Relaxed structures from a DFT study of a Ge vacancy near the interface of SiO2 on Ge(001)

They can include metastable forms and reference structures, such as a clean host or a free molecule. Learned potentials proposed many of the starting structures, and made any amorphous part.

A periodic cell (Ge191H8O142Si60, charge -4), relaxed in HSE06:
401
Lattice="11.3532 11.3532 0 -11.3532 11.3532 0 -0.0758 -0.4005 28.642" pbc="T T T"
O -0.021 5.696 0.377
O -5.719 11.214 0.374
O 5.633 11.211 0.374
O -0.022 17.053 0.372
Ge -1.52 10.107 0.657
Ge 9.831 10.106 0.656
Ge -4.415 6.865 0.797
Ge -4.421 18.221 0.802
Ge -1.073 4.375 0.899
Ge -1.078 15.734 0.894
Ge 3.649 15.032 1.048
Ge 3.649 3.68 1.06
Ge 1.14 6.782 1.149
Ge -6.846 10.045 1.06
Ge 4.51 10.042 1.067
Ge -4.671 12.465 1.059
Ge 6.686 12.459 1.053
Ge -9.359 13.192 1.111
Ge 1.995 13.193 1.106
Ge 1.137 18.136 1.152
Ge -2.921 5.467 2.166
Ge -0.182 8.57 2.17
Ge -2.925 16.82 2.167
Ge -0.184 19.924 2.171
Ge 0.055 2.732 2.318
Ge -5.699 8.329 2.323
Ge 5.652 8.328 2.334
Ge -2.915 11.27 2.283
Ge 8.439 11.269 2.285
Ge 0.051 14.084 2.308
Ge 2.72 5.462 2.438
Ge -8.506 11.288 2.384
Ge 2.844 11.288 2.38
Ge -5.896 14.078 2.389
Ge 5.459 14.078 2.377
Ge 2.721 16.811 2.429
Ge -1.544 7.021 3.597
Ge -1.55 18.379 3.597
Ge 4.19 6.936 3.736
Ge -4.264 9.772 3.731
Ge 1.324 9.837 3.663
Ge 7.096 9.768 3.734
Ge -1.467 12.684 3.672
Ge 9.89 12.679 3.676
Ge -4.336 15.473 3.677
Ge 7.023 15.465 3.668
Ge 4.186 18.293 3.72
Ge 1.32 21.194 3.663
Ge 1.324 4.117 3.898
Ge -7.145 12.625 3.901
Ge 4.216 12.62 3.89
Ge 1.319 15.472 3.887
Ge -0.136 5.624 5.129
Ge 2.734 8.392 5.1
Ge -0.067 11.247 5.117
Ge 11.296 11.254 5.128
Ge -2.909 14.069 5.114
Ge 8.454 14.075 5.114
Ge 5.631 16.893 5.128
Ge -0.144 16.972 5.124
Ge 2.742 19.751 5.093
Ge -2.881 8.363 5.154
Ge -5.689 11.18 5.194
Ge 5.66 11.171 5.195
Ge -5.73 16.884 5.151
Ge -2.886 19.708 5.166
Ge 2.766 14.046 5.251
Ge -8.58 14.055 5.273
Ge -1.541 15.535 6.547
Ge 1.322 18.35 6.545
Ge -1.463 21.157 6.548
Ge 1.329 1.281 6.619
Ge -1.507 4.163 6.552
Ge -4.326 6.96 6.56
Ge 1.339 6.978 6.562
Ge 7.025 6.956 6.576
Ge -7.194 9.795 6.553
Ge -1.467 9.806 6.553
Ge 4.178 9.763 6.559
Ge 1.325 12.631 6.602
Ge 7.073 12.63 6.567
Ge -4.306 12.654 6.579
Ge -7.137 15.487 6.627
Ge 4.215 15.489 6.587
Ge -0.104 14.096 7.949
Ge -0.051 2.772 7.99
Ge -2.913 5.557 7.995
Ge 2.762 5.565 8.009
Ge 5.566 8.329 7.993
Ge -5.76 8.38 7.954
Ge -0.064 8.398 7.999
Ge -8.565 11.24 8.013
Ge -2.894 11.221 7.973
Ge 2.753 11.192 7.981
Ge 8.472 11.211 7.989
Ge -5.724 14.049 8.043
Ge 5.632 14.05 7.99
Ge -2.961 16.877 8.03
Ge 2.76 16.916 7.963
Ge -0.065 19.756 8.011
Ge -1.458 1.31 9.363
Ge -1.484 6.963 9.425
Ge -4.364 9.818 9.376
Ge 1.353 9.8 9.436
Ge 7.011 9.773 9.362
Ge 4.192 12.612 9.384
Ge -1.505 12.681 9.374
Ge 1.337 15.485 9.382
Ge 7.043 15.475 9.413
Ge -1.518 18.325 9.403
Ge 4.183 18.328 9.384
Ge 1.346 21.19 9.418
Ge 1.447 4.066 9.47
Ge 4.251 6.872 9.472
Ge -7.248 12.725 9.475
Ge -4.423 15.553 9.503
Ge -0.038 -0.038 10.834
Ge -0.007 5.55 10.802
Ge 2.775 8.335 10.789
Ge -8.564 8.413 10.801
Ge -2.937 8.417 10.793
Ge 8.381 8.364 10.836
Ge 5.595 11.174 10.808
Ge -5.762 11.259 10.794
Ge -0.096 11.272 10.789
Ge -2.957 14.044 10.792
Ge 2.76 14.034 10.792
Ge 8.478 14.043 10.806
Ge -0.086 16.893 10.815
Ge 5.601 16.901 10.803
Ge 3.1 3.037 11.111
Ge 5.259 5.223 11.109
Ge 6.889 6.877 12.142
Ge 1.456 1.398 12.184
Ge -1.42 4.083 12.205
Ge -4.355 6.993 12.228
Ge -7.178 9.843 12.243
Ge 4.172 9.752 12.238
Ge -1.565 9.903 12.193
Ge 9.807 9.889 12.153
Ge 7.044 12.598 12.181
Ge -1.513 15.435 12.21
Ge 4.198 15.444 12.196
Ge 1.364 18.344 12.175
Ge 1.438 6.916 12.266
Ge 1.338 12.639 12.253
Ge -4.411 12.7 12.256
Ge 3.028 5.257 13.272
Ge -5.991 14.273 13.334
Ge -0.06 8.48 13.446
Ge -2.894 5.513 13.533
Ge -0.081 19.849 13.489
Ge 5.639 13.993 13.596
Ge -2.986 16.854 13.56
Ge 2.78 16.883 13.571
Ge -0.018 2.677 13.701
Ge 5.561 8.314 13.677
Ge -5.793 8.405 13.68
Ge 2.733 11.168 13.662
Ge 8.395 11.222 13.703
Ge -8.613 11.253 13.685
Ge -3.009 11.271 13.676
Ge -0.096 14.035 13.69
Ge -1.411 6.98 14.79
Ge -1.461 18.322 14.772
Ge 1.417 4.263 14.935
Ge -4.357 15.325 14.923
Ge -4.274 4.078 14.969
Ge 4.08 6.827 14.963
Ge 4.167 12.611 15.025
Ge -7.098 12.696 14.961
Ge 1.307 15.562 15.043
Ge -1.496 1.275 15.127
Ge 1.324 9.721 15.085
Ge -10.015 9.77 15.076
Ge -4.399 9.803 15.14
Ge 6.945 9.755 15.108
Ge -1.528 12.614 15.141
Ge 4.125 18.311 15.067
Ge 0.408 6.145 16.158
Ge -2.665 8.451 16.226
Ge 0.355 17.539 16.172
Ge -2.666 19.807 16.24
Ge 3.046 3.015 16.253
Ge 2.264 7.808 16.275
Ge 3.03 14.359 16.275
Ge -5.885 16.631 16.293
Ge 5.466 16.658 16.303
Ge 2.219 19.211 16.312
Ge -2.561 3.063 16.391
Ge -2.591 14.432 16.367
Ge -0.359 10.886 16.478
Ge 10.995 10.897 16.485
Ge 5.536 11.232 16.516
Ge -5.859 11.275 16.515
H -1.483 15.485 16.52
H -1.486 4.142 16.554
O -1.463 20.93 16.847
O 4.216 4.182 16.92
O -1.474 9.576 16.853
O 4.225 15.529 16.861
O -4.722 12.308 17.407
O 6.634 12.33 17.372
O -0.455 6.048 17.747
O -3.109 7.607 17.716
H 2.539 8.153 17.743
O -3.102 18.988 17.74
O 2.414 2.352 17.803
O -4.972 5.696 17.79
O -6.771 10.46 17.847
O 2.443 13.705 17.834
O -4.946 17.053 17.773
O -0.472 17.419 17.759
H 2.518 19.52 17.78
O 4.602 10.469 17.85
O -3.007 2.748 18.094
O -5.645 8.129 18.134
O 5.708 8.129 18.14
O -2.955 14.059 18.083
O -0.076 -0.026 18.202
O -0.084 11.325 18.198
Si -4.439 7.083 18.426
Si 6.915 7.08 18.425
Si -4.269 13.287 18.599
Si 7.05 13.292 18.595
O 1.357 4.576 18.756
O 1.236 15.839 18.782
Si -6.192 9.416 18.93
Si 5.168 9.412 18.937
O -5.416 14.334 19.01
O 5.861 14.293 19.004
Si 2.234 3.274 19.095
Si 0.191 5.609 19.144
Si 2.236 14.634 19.125
Si 0.141 16.95 19.162
O -2.409 10.534 19.371
O 8.955 10.55 19.365
Si -0.809 10.736 19.514
Si 10.557 10.73 19.517
O 3.593 3.83 19.74
O 3.578 15.342 19.651
O -4.976 10.032 19.773
O 6.389 10.032 19.774
O 0.831 6.898 19.895
O -0.265 9.277 19.933
O 0.828 18.22 19.905
O -0.261 20.609 19.905
O -4.102 7.012 20.035
O -7.297 8.893 19.978
O 4.059 8.908 19.987
O -4.006 12.468 19.968
O 7.334 12.468 19.954
O -4.103 18.371 20.039
O -0.89 4.901 20.107
Si 5.07 15.077 20.139
O -0.98 16.302 20.114
Si -3.721 10.908 20.216
Si 7.641 10.913 20.212
Si -6.233 15.07 20.155
O 1.545 2.439 20.306
O 1.686 13.75 20.367
O 5.65 16.513 20.509
O -5.758 16.561 20.476
O -0.524 11.758 20.742
O -0.504 0.371 20.765
Si 0.519 8.198 20.79
Si 0.515 19.538 20.781
Si -4.432 5.878 21.143
Si -4.479 17.245 21.141
O -1.768 2.646 21.217
O -1.805 14.014 21.208
Si -1.722 4.259 21.314
O -3.217 4.834 21.274
O 1.879 8.886 21.345
Si -1.785 15.624 21.321
O -3.289 16.172 21.295
O 1.875 20.224 21.333
Si -7.938 8.397 21.358
Si 3.418 8.408 21.367
O 3.393 6.784 21.5
O 3.391 18.126 21.489
O -6.138 14.332 21.601
O 5.05 14.287 21.557
Si 1.631 2.909 21.849
O 1.694 4.553 21.846
O -3.505 10.651 21.794
O 7.874 10.661 21.787
O 1.694 15.898 21.848
Si -0.884 1.457 21.882
Si -0.923 12.824 21.868
Si 1.631 14.253 21.903
O -0.264 7.679 22.121
O -0.277 19.039 22.114
Si 2.691 5.688 22.474
Si 2.684 17.044 22.472
O 0.399 2.163 22.564
O -4.827 6.392 22.641
O 6.486 6.405 22.644
O -7.15 9.071 22.603
O 4.208 9.088 22.608
O 0.356 13.533 22.551
O -1.009 4.615 22.731
O -8.431 13.769 22.666
O -1.049 15.978 22.726
O 2.859 13.792 22.831
Si -7.074 14.614 22.886
Si 4.242 14.62 22.917
O 3.886 4.818 23.148
O 9.686 12.05 23.081
O -1.694 12.054 23.067
Si -3.174 11.432 23.162
Si 8.203 11.434 23.159
O 3.883 16.187 23.157
O -4.184 12.666 23.412
O 7.191 12.67 23.393
O 1.795 6.567 23.498
O 1.781 17.927 23.485
Si 0.398 7.398 23.576
O -6.482 11.486 23.569
O 4.872 11.513 23.557
Si 0.382 18.757 23.57
Si -6.986 9.996 23.918
Si 4.367 10.024 23.915
O -2.992 5.367 24.142
O 5.116 14.087 24.141
O -3.018 16.739 24.143
Si -1.41 5.15 24.192
Si -4.263 6.331 24.166
Si -5.562 12.626 24.242
Si 5.814 12.64 24.225
O -6.292 14.056 24.163
Si -1.438 16.515 24.189
Si -4.294 17.697 24.166
O 0.654 8.835 24.253
O 0.642 20.19 24.251
O -3.371 10.382 24.371
O 7.99 10.387 24.366
O -0.632 6.537 24.466
O -3.794 7.819 24.545
O 7.531 7.83 24.545
O -0.647 17.896 24.459
O -8.427 10.17 24.606
O 2.924 10.198 24.602
O -5.841 9.383 24.895
O 5.509 9.421 24.902
Si -4.24 9.251 25.124
Si 7.108 9.268 25.125
Si -9.706 9.5 25.311
Si 1.656 9.509 25.308
O -1.117 4.127 25.411
O -5.197 5.739 25.372
O -1.141 15.489 25.404
O -5.22 17.101 25.378
O -5.264 12.366 25.815
O 6.105 12.373 25.797
O -3.057 13.794 26.076
O 8.313 13.791 26.074
O -10.531 10.586 26.187
O 0.819 10.586 26.185
O 2.242 8.337 26.252
O 2.22 19.675 26.256
Si -2.137 3.684 26.593
H -1.702 7.941 26.634
Si -2.155 15.043 26.59
H -1.712 19.29 26.633
O -3.834 9.3 26.694
O 7.521 9.315 26.693
Si -4.802 4.987 26.777
Si -4.482 13.42 26.768
Si 6.886 13.416 26.762
O -5.345 14.808 26.819
O 6.024 14.804 26.82
Si -4.82 16.345 26.78
O -3.175 4.911 26.917
O -3.192 16.269 26.917
Si -2.696 8.519 27.565
Si 8.651 8.522 27.564
Si 2.445 8.356 27.849
Si -10.547 10.862 27.791
Si 0.808 10.862 27.789
O -1.404 3.244 27.947
O -1.413 14.606 27.941
Si 2.44 19.709 27.851
O -5.403 5.75 28.075
O 5.938 5.75 28.083
O -9.698 12.202 28.075
O 1.657 12.203 28.07
O -7.415 8.803 28.216
O 3.943 8.791 28.229
O -4.172 12.843 28.221
O 7.189 12.828 28.212
H 3.92 14.978 28.248
H 3.919 3.628 28.26
O 2.041 6.918 28.411
O 2.052 18.271 28.425
O -3.313 7.411 28.537
O -9.895 9.515 28.463
O 1.464 9.517 28.46
O -0.623 11.009 28.511
O 10.727 11.008 28.509
O -3.33 18.771 28.533
